Relaxed structures from a DFT study of a recoiling O atom in InGaZnO4; layered, Ga/Zn-ordered structure, axes b < a < c, bonded to 3 In and 1 Zn, 182-atom cell at 0 K, 43° from pointing at a bonded neighbour, on a line that passes 0.2 Å from the O atom 3.3 Å ahead

They can include metastable forms, forms that only their symmetry keeps from distorting, and reference structures, such as a clean host or a free molecule. Many lattices were held, and may come from another functional. Learned potentials proposed many of the starting structures, and made any amorphous part.

A supercell after a recoil (26 Ga, 26 In, 104 O and 26 Zn atoms), relaxed in r2SCAN:
182
Lattice="-9.5233 -3.3002 -8.601 7.7656 -6.6004 -8.5974 3.7603 -9.9006 8.5998" pbc="T T T"
Zn -0.833 -9.8 -15.938
O -3.705 -8.191 -14.054
O -0.844 -9.851 -13.952
In -2.755 -9.858 -12.977
In 0.129 -11.509 -12.944
In 0.126 -8.211 -12.928
O 1.136 -13.157 -11.963
O 1.09 -9.864 -11.909
O -4.637 -6.573 -11.868
O -1.81 -11.502 -11.826
O -1.805 -8.235 -11.817
O 3.953 -8.214 -11.779
Zn 1.058 -13.141 -9.97
Ga -1.811 -11.516 -9.926
Ga 3.936 -11.52 -9.893
Zn 1.058 -9.858 -9.924
Ga -1.781 -8.217 -9.912
Zn 1.059 -6.568 -9.908
Zn -4.666 -6.508 -9.897
Ga -7.585 -4.879 -9.858
Zn 1.011 -16.448 -9.843
Ga 3.949 -8.217 -9.84
O 3.023 -13.167 -9.681
O 3.027 -9.869 -9.661
O -2.712 -9.86 -9.61
O -2.644 -6.586 -9.624
O 3.027 -6.571 -9.632
O -5.745 -4.832 -9.603
O 0.029 -14.765 -9.549
O 0.01 -11.505 -9.518
O 0.035 -8.22 -9.505
O 5.808 -8.203 -9.53
O -5.656 -8.191 -9.375
O -4.474 -5.976 -7.79
O -1.796 -14.8 -7.68
O 3.952 -14.806 -7.73
O 3.948 -11.52 -7.703
O 3.963 -8.216 -7.691
O -7.578 -4.859 -7.7
O -1.708 -4.846 -7.678
O 0.966 -16.447 -7.612
O 0.969 -13.15 -7.572
O 0.99 -9.868 -7.563
O 6.744 -9.855 -7.585
O 0.979 -6.566 -7.565
O 6.729 -6.547 -7.576
O -1.802 -11.488 -7.529
O -4.733 -9.992 -7.456
Zn -2.812 -9.865 -7.483
O -1.77 -8.265 -7.545
Ga 0.052 -14.791 -7.372
Ga 0.061 -11.504 -7.357
Ga 5.794 -11.489 -7.401
Ga 5.823 -8.205 -7.406
Ga -5.764 -4.66 -7.387
Zn 2.93 -16.425 -7.299
Zn -2.81 -13.153 -7.293
Zn 2.933 -13.152 -7.317
Zn 2.964 -9.867 -7.314
Ga -5.81 -8.471 -7.296
Ga 0.095 -8.225 -7.339
Zn 2.953 -6.57 -7.294
Ga 0.127 -4.888 -7.347
Zn -2.549 -6.527 -7.241
O -4.72 -7.044 -6.841
O 5.803 -11.512 -5.457
O 5.81 -8.204 -5.458
O -5.724 -4.849 -5.48
O 0.053 -14.818 -5.431
O 5.793 -14.807 -5.434
O 0.075 -11.513 -5.409
O 0.088 -8.192 -5.391
O 0.1 -4.901 -5.404
O 2.903 -16.456 -5.324
O -2.854 -13.17 -5.3
O 2.917 -13.168 -5.325
O 2.919 -9.858 -5.322
O 8.669 -9.863 -5.332
O -5.828 -8.438 -5.334
O 2.929 -6.555 -5.305
O -2.731 -6.523 -5.27
O -2.856 -3.258 -5.313
In -4.763 -6.59 -4.484
In 6.755 -9.86 -4.361
In 1.01 -16.458 -4.312
In 6.746 -16.464 -4.291
In -1.867 -14.828 -4.275
In 3.883 -14.812 -4.294
In 1.032 -13.175 -4.309
In 6.738 -13.158 -4.295
In -1.834 -11.59 -4.297
In 3.884 -11.507 -4.315
In 9.585 -11.523 -4.256
In 1.024 -9.861 -4.309
In 3.897 -8.213 -4.314
In 1.055 -6.537 -4.266
In -1.851 -4.865 -4.254
In 3.909 -4.906 -4.315
In -4.758 -3.257 -4.294
In 1.022 -3.26 -4.29
In -1.8 -8.102 -4.214
In -4.901 -9.914 -4.124
O -0.976 -9.863 -3.388
O 4.845 -16.474 -3.296
O -0.866 -13.183 -3.297
O 4.85 -13.15 -3.299
O 4.877 -9.855 -3.307
O -3.789 -8.243 -3.298
O 4.89 -6.555 -3.302
O -0.877 -3.234 -3.278
O 1.963 -14.821 -3.177
O 7.674 -14.82 -3.175
O -3.777 -11.495 -3.24
O 1.955 -11.51 -3.183
O 7.675 -11.484 -3.173
O -6.793 -9.91 -3.213
O 1.976 -8.22 -3.175
O -0.828 -6.5 -3.24
O -3.828 -4.94 -3.229
O 2.023 -4.895 -3.132
Zn -0.923 -13.11 -1.31
Zn 4.826 -13.133 -1.313
Zn -0.951 -9.82 -1.339
Zn 4.825 -9.85 -1.325
Ga -3.816 -8.194 -1.293
Zn 4.816 -6.556 -1.344
Zn -0.921 -6.53 -1.256
Zn -0.918 -3.247 -1.297
Ga 1.996 -14.811 -1.232
Ga 7.679 -14.812 -1.24
Ga -3.807 -11.476 -1.244
Ga 1.951 -11.513 -1.241
Ga 7.698 -11.496 -1.225
O -4.745 -9.836 -1.155
Ga 1.962 -8.219 -1.238
Ga 1.993 -4.908 -1.196
O -4.738 -13.118 -1.065
O 1.015 -9.859 -1.069
O 1.049 -13.172 -1.034
O 6.797 -13.147 -1.039
O -1.96 -11.457 -1.001
O 6.798 -9.824 -0.997
O -1.973 -8.182 -1.028
O 1.068 -6.562 -1.029
O -1.978 -4.882 -0.958
O 1.065 -3.254 -1.004
O 3.85 -14.803 -0.95
O 9.53 -14.821 -0.912
O 3.806 -11.492 -0.933
O 3.819 -8.197 -0.912
O 7.696 -14.806 0.932
O -3.803 -11.454 0.877
O 1.96 -11.492 0.908
O 1.96 -8.225 0.929
O 1.911 -4.95 0.941
O 4.766 -13.143 1.021
O -1.012 -13.003 0.982
O 4.743 -9.895 1.049
O -1.037 -9.791 0.986
O -1.057 -6.55 0.981
Ga 9.554 -14.807 1.199
Ga 3.81 -11.527 1.228
Ga -1.958 -11.406 1.232
Ga -1.978 -8.177 1.235
Zn 0.962 -13.147 1.303
Zn 6.727 -13.14 1.319
Zn 0.93 -9.863 1.303
Ga 3.803 -8.293 1.261
Zn 0.901 -6.597 1.319
Zn 0.963 -3.243 1.279
O -1.961 -11.49 3.16
O 3.799 -11.531 3.167
O 3.78 -8.239 3.212
O 6.684 -13.156 3.305
O 0.871 -9.875 3.283
O 0.858 -6.578 3.297
In 1.875 -11.511 4.292
In 4.743 -9.885 4.277
In 1.826 -8.236 4.302
O 2.845 -9.869 5.302
O 5.7 -11.503 5.41
Zn 2.803 -9.846 7.278
